First-principles data

Q: What does DFT (PBEsol) give for CuAl5 (space group P-3m1) (on the lattice of TiAl5)?
A: The density of states within about 0.4 eV of the Fermi energy is 0.382 states/eV per atom.

Q: What does PET-OMat-S (machine-learned potential) give for C7Si5 (space group P3m1) (remark: without LO-TO splitting)?
A: The ω_max(Γ) is 1082 cm⁻¹.